According to r2SCAN meta-GGA, monoclinic In2ScAg3Te6 (space group C2, #5) has a density of 5.549 g/cc, a ⟨dNN⟩ of 2.798 Å, a cell length a of 14.56 Å, a unit-cell edge length b of 6.447 Å, a unit-cell parameter c of 9.187 Å and a conventional unit-cell parameter β of 108.8 °. At the HSE06 hybrid DFT level, tetragonal AlGa2NAs2 (space group I-4m2, #119) shows an electron band mass of 0.11 m0.